Simulation summary

We ran r2SCAN+SOC on monoclinic MgH4C4O6 (C2/c) and found that its valence-band spin splitting is 0.00 meV, its valence-band spin-splitting constant is 0.00 eV Å, its spin splitting of the conduction band is 0.00 meV and its spin-splitting strength α in the conduction band is 0.00 eV Å.
When trigonal Br6CsNaPt (P312) is calculated with r2SCAN+SOC, the valence-band spin splitting is 90 meV and the spin splitting of the conduction band is 13 meV.
When triclinic C14H14N2O3 (P-1) is calculated with r2SCAN+SOC, the valence-band spin splitting is 0.00 meV, the valence-band spin-splitting constant is 0.00 eV Å, the spin splitting of the conduction band is 0.00 meV and the spin-splitting strength α in the conduction band is 0.00 eV Å.
We ran r2SCAN+SOC on cubic Co4S8Sn (F-43m) and found that its valence-band spin splitting is 11 meV, its spin splitting of the conduction band is 0.00 meV and its spin-splitting strength α in the conduction band is 0.08 eV Å.
When hexagonal BaGe3O9Zr (P-6c2) is calculated with r2SCAN+SOC, the valence-band spin splitting is 6 meV and the spin splitting of the conduction band is 0.00 meV.
When orthorhombic BaO3Zn2 (Immm) is calculated with r2SCAN+SOC, the valence-band spin splitting is 0.00 meV, the valence-band spin-splitting constant is 0.00 eV Å, the spin splitting of the conduction band is 0.00 meV and the spin-splitting strength α in the conduction band is 0.00 eV Å.
When triclinic I2LaSe2 (P-1) is calculated with r2SCAN+SOC, the valence-band spin splitting is 0.00 meV, the valence-band spin-splitting constant is 0.00 eV Å, the spin splitting of the conduction band is 0.00 meV and the spin-splitting strength α in the conduction band is 0.00 eV Å.
When rhombohedral BCl2CsO3Zn2 (R32) is calculated with r2SCAN+SOC, the valence-band spin splitting is 0.00 meV and the spin splitting of the conduction band is 0.00 meV.
We ran r2SCAN+SOC on triclinic C6H6ClO2PSn (P-1) and found that its valence-band spin splitting is 0.00 meV, its valence-band spin-splitting constant is 0.00 eV Å, its spin splitting of the conduction band is 0.00 meV and its spin-splitting strength α in the conduction band is 0.00 eV Å.
We ran r2SCAN+SOC on SbOCl (P21/c) and found that its valence-band spin splitting is 0.00 meV, its valence-band spin-splitting constant is 0.00 eV Å, its spin splitting of the conduction band is 0.00 meV and its spin-splitting strength α in the conduction band is 0.00 eV Å.
When tetragonal KNa2O4Ta (I-42m) is calculated with r2SCAN+SOC, the valence-band spin splitting is 5 meV and the spin splitting of the conduction band is 0.00 meV.
We ran r2SCAN+SOC on orthorhombic AsCl13PTa (Cmc21) and found that its valence-band spin splitting is 2 meV, its spin splitting of the conduction band is 2 meV and its spin-splitting strength α in the conduction band is 0.05 eV Å.